formula  case  method  remark  C_Q(¹⁷O) [MHz]
glassy InGaZnO₄  O atom (bonded to 2 In and 1 Ga at 1.88 to 2.27 Å), defect-free, quenched sample 6  r²SCAN with semicore states  such values missed their lab check; a learned potential made the glass  5.43